formula & space group & case & method & off-diagonal share of the phonon thermal conductivity at room temperature from r2SCAN Boltzmann transport with one atomic species assigned a different mass [%] & Γ$_{4ph}$/Γ$_{total}$ of heat-carrying phonons at room temperature (r2SCAN, BTE, mass of one element changed) [%] & mean free path above which phonons carry half of the heat at room temperature (Boltzmann transport equation, r²SCAN, altered mass for one element) [nm] & BTE-calculated LTC along the a axis at room temperature using r2SCAN with one element assigned a different mass [W/m-K] & b-axis lattice thermal conductivity at room temperature (BTE, r2SCAN) with the atomic mass of one element changed [W/m-K] & κ$_{ph}$ ∥ c (300 K, phonon BTE, DFT-r2SCAN, modified mass for one element) [W/m-K] \\
\hline
hexagonal AgYO$_2$ & P6$_3$/mmc, No. 194 & temperature: 300, mass of: Ag, mass: 197.0 & Boltzmann equation in r2SCAN, with Ag's mass set to 197 & 0.80 & 16.3 & 49.2 & 13.36 & 13.36 & 22.08 \\
tetragonal SnGa$_4$As$_2$Se & I$\bar{4}$2m, No. 121 & temperature: 300, mass of: As, mass: 121.8 & Boltzmann equation in r2SCAN+rVV10, with As's mass set to 121.8 & 0.82 & 10.2 & 122.7 & 14.09 & 14.09 & 10.58 \\
YWB4 & Pbam & temperature: 300, mass of: B, mass: 40.0 & Boltzmann equation in r2SCAN, with B's mass set to 40 & 1.25 & 1.2 & 102.1 & 18.89 & 16.85 & 22.71 \\
tetragonal InZn$_2$AgTe$_4$ & I$\bar{4}$2m, No. 121 & temperature: 300, mass of: In, mass: 27.0 & Boltzmann equation in r2SCAN, with In's mass set to 27 & 2.50 & 21.7 & 112.8 & 3.83 & 3.83 & 3.52 \\
orthorhombic GaCdSbS & Pmn2$_1$, No. 31 & temperature: 300, mass of: S, mass: 79.0 & Boltzmann equation in r2SCAN+rVV10, with S's mass set to 79 & 0.86 & 16.3 & 187.0 & 9.01 & 6.64 & 7.90 \\
monoclinic SnZnSbP & Cc, No. 9 & temperature: 300, mass of: Sn, mass: 28.1 & Boltzmann equation in r2SCAN, with Sn's mass set to 28.1 & 0.57 & 8.7 & 289.2 & 12.78 & 11.43 & 12.97 \\
rhombohedral GeSiTe$_3$ & R3, No. 146 & temperature: 300, mass of: Te, mass: 8.0 & Boltzmann equation in r2SCAN+rVV10, with Te's mass set to 8 & 5.00 & 11.0 & 58.0 & 2.71 & 2.71 & 1.31 \\
monoclinic SbO$_2$F & Cc, No. 9 & temperature: 300, mass of: Sb, mass: 20.0 & Boltzmann equation in r2SCAN, with Sb's mass set to 20 & 3.00 & 6.0 & 25.6 & 14.64 & 10.81 & 12.82 \\
chalcopyrite BeSiAs$_2$ & - & temperature: 300, mass of: Be, mass: 43.5 & Boltzmann equation in r2SCAN+rVV10, with Be's mass set to 43.5 & 0.61 & 7.4 & 244.4 & 65.53 & 65.53 & 59.74 \\
monoclinic Ga$_4$CaO$_7$ & C2/c, No. 15 & temperature: 300, mass of: Ca, mass: 10.0 & Boltzmann equation in r2SCAN, with Ca's mass set to 10 & 5.39 & 9.2 & 44.4 & 6.73 & 6.54 & 10.49 \\
ErBiO3 & Pnma & temperature: 300, mass of: Er, mass: 88.9 & Boltzmann equation in r2SCAN, with Er's mass set to 88.9 & 8.59 & 9.6 & 30.5 & 4.49 & 4.29 & 4.94 \\
tetragonal InKTe$_2$ & I4/mcm, No. 140 & temperature: 300, mass of: K, mass: 85.5 & Boltzmann equation in r2SCAN+rVV10, with K's mass set to 85.5 & 5.11 & 16.6 & 13.5 & 0.91 & 0.91 & 2.23 \\
CaBe2As2 & P-3m1 & temperature: 300, mass of: Ca, mass: 24.3 & Boltzmann equation in r2SCAN, with Ca's mass set to 24.3 & 0.38 & 8.4 & 51.8 & 27.56 & 27.56 & 14.69 \\
cubic SnNiTh & F$\bar{4}$3m, No. 216 & temperature: 300, mass of: Th, mass: 152.7 & Boltzmann equation in r2SCAN, with Th's mass set to 152.7 & 1.46 & 13.7 & 23.2 & 7.80 & 7.80 & 7.80 \\
orthorhombic Sc$_2$SrO$_4$ & Cmcm, No. 63 & temperature: 300, mass of: Sc, mass: 175.0 & Boltzmann equation in r2SCAN, with Sc's mass set to 175 & 4.08 & 8.0 & 24.1 & 10.24 & 6.78 & 6.37 \\
cubic ordered Mg$_{0.75}$Zn$_{0.25}$S & P$\bar{4}$3m, No. 215 & temperature: 300, mass of: Zn, mass: 112.4 & Boltzmann equation in r2SCAN, with Zn's mass set to 112.4 & 1.55 & 8.6 & 118.5 & 14.52 & 14.52 & 14.52 \\
scheelite-type WCaO$_4$ & - & temperature: 300, mass of: Ca, mass: 87.6 & Boltzmann equation in r2SCAN, with Ca's mass set to 87.6 & 11.46 & 5.1 & 8.5 & 2.85 & 2.85 & 2.72 \\
tetragonal BeCu$_2$SiTe$_4$ & I$\bar{4}$, No. 82 & temperature: 300, mass of: Cu, mass: 107.9 & Boltzmann equation in r2SCAN+rVV10, with Cu's mass set to 107.9 & 0.77 & 11.8 & 169.3 & 7.65 & 7.65 & 7.41 \\
orthorhombic perovskite NaSbO$_3$ & - & temperature: 300, mass of: Na, mass: 87.6 & Boltzmann equation in r2SCAN, with Na's mass set to 87.6 & 5.95 & 10.8 & 35.3 & 7.43 & 6.55 & 6.80 \\
chalcopyrite GaCuSe$_2$ & - & temperature: 300, mass of: Se, mass: 127.6 & Boltzmann equation in r2SCAN, with Se's mass set to 127.6 & 1.37 & 17.7 & 133.8 & 9.01 & 9.01 & 9.48 \\
monoclinic HfZn$_2$O$_4$ & C2/m, No. 12 & temperature: 300, mass of: O, mass: 9.3 & Boltzmann equation in r2SCAN, with O's mass set to 9.3 & 1.51 & 7.7 & 90.3 & 10.65 & 20.91 & 15.00 \\
tetragonal ordered Cd$_{0.5}$Zn$_{0.5}$S & P$\bar{4}$m2, No. 115 & temperature: 300, mass of: S, mass: 79.0 & Boltzmann equation in r2SCAN+rVV10, with S's mass set to 79 & 1.00 & 16.0 & 93.1 & 9.55 & 9.55 & 8.24 \\
Sc$_2$ZnO$_4$ spinel & - & temperature: 300, grain: 20, mass of: Zn, mass: 28.1 & Boltzmann equation in r2SCAN, with Zn's mass set to 28.1 & 3.47 & 4.5 & 92.5 & 17.37 & 17.37 & 17.37 \\
chalcopyrite SnMgAs$_2$ & I$\bar{4}$2d, No. 122 & temperature: 300, mass of: Mg, mass: 9.0 & Boltzmann equation in r2SCAN, with Mg's mass set to 9 & 0.74 & 9.2 & 280.8 & 13.86 & 13.86 & 14.49 \\